Calculations on Ti4N in C2/m with r2SCAN yield a signed spin polarisation of the current (majority +, minority −) of 0.00 %, an ω$_{p}$,min over all directions of 2.07 eV, a highest Drude plasma frequency along any direction of 3.04 eV, a resistivity × mean free path (ρλ) of 21.7 10⁻¹⁶ Ω m², a ρλ figure of merit along the optimum axis of 15.3 10⁻¹⁶ Ω m² and a highest ρλ among the transport axes of 31.7 10⁻¹⁶ Ω m². Calculations on Ca$_{2}$HgCdSe$_{4}$ in I$\bar{4}$2m, No. 121 with r2SCAN yield a ρ$_{calc}$ of 4.58 g/cm^3, an energy above the lowest-energy combination of other phases of 190 meV per atom and a cohesive energy of 3.21 eV atom⁻¹. Calculations on In$_{2}$Se$_{2}$S in I4$_{1}$md, No. 109 with r2SCAN+rVV10 yield a K$_{0}$ of 20 GPa. Calculations on the (010) surface of Cu8GeS6 in Pna21 with r2SCAN yield a specific surface energy of 0.32 J/m^2. Calculations on Rb$_{2}$GeSe$_{3}$ (11$\bar{1}$) in C2/m, No. 12 with r2SCAN+rVV10 yield a valence band maximum below the vacuum level of 4.62 eV. With phonons at Γ and the response to a field (r2SCAN+rVV10), we obtain for InSiTe$_{3}$ in R$\bar{3}$, No. 148 (temperature: 600, bands: hse06, carriers: electrons, doping: 19) an AMSET input static dielectric constant ε$_{0}$ of 16.9 and an effective polar optical phonon energy ħω_po of 17 meV. With r2SCAN+U, we obtain for NiSnF$_{6}$ in R$\bar{3}$, No. 148 a G-modulus of 32 GPa and a Young's modulus of 70 GPa. With r2SCAN with independent particles and HSE06's gap, where absorption reaches 1 per μm, we obtain for copper diphosphide (CuP$_{2}$) in P2$_{1}$/c, No. 14 (remark: by direct transitions alone, 0.43 eV above the indirect gap) an absorption onset (α = 1 μm⁻¹) of 1.88 eV. Calculations on ThAs in Fm-3m (no spin) with r2SCAN yield an E$_{f}$ of -1.60 eV atom⁻¹. Calculations on Hf2TiC2 in C2/m with r2SCAN, harmonic yield a maximum phonon frequency (r2SCAN) of 656 1/cm, a lowest wavenumber of the cell-doubling phonons calculated with r2SCAN (negative if imaginary) of 71 1/cm, a ratio of the frequencies just above and just below the lowest phonon gap in r2SCAN (1 for a gapless spectrum) of 1.06 and a volumetric heat capacity at 298 K in the harmonic approximation (r2SCAN) of 2.308 MJ/(m³·K). With r2SCAN, we obtain for MgWF$_{6}$ in R$\bar{3}$, No. 148 a volume per atom of 13.3 A^3/atom. With r2SCAN, we obtain for Ba$_{2}$Ge$_{5}$Si$_{3}$O$_{18}$ in P$\bar{6}$, No. 174 a volume per atom of 13.5 A^3/atom. Calculations on normal spinel magnesium aluminum oxide with r2SCAN+rVV10 yield a Debye sound velocity of 5.97 km/s, a fastest elastic wave speed in any crystal direction of 10.66 km/s, a slowest speed of sound in any crystal direction of 4.13 km/s, a characteristic acoustic impedance of the polycrystalline material of 35.2 MRayl and a minimum lattice thermal conductivity at 300 K (Cahill model) of 1.66 W/m-K. Calculations on LuYO$_{2}$(O$_{2}$) in Cm, No. 8 with DD-r2SCANH with spin-orbit coupling yield a bandgap difference (lowest direct − fundamental, DD-r2SCANH) of 0.15 eV. With r2SCAN+rVV10, we obtain for the (01-1) surface of Na2H4Te2O7 in P-1 a specific surface energy of 0.48 J/m^2. With HSEsol, we obtain for Ba$_{2}$S$_{3}$ in I4$_{1}$md, No. 109 a calculated minimum direct energy gap of 2.53 eV, a ρ$_{calc}$ of 4.43 g/cm^3 and an energy above the lowest-energy combination of other phases of 44 meV per atom. In the lab, it shows a density of 4.13 g/cm³ (single crystal, X-ray density, X-ray diffraction).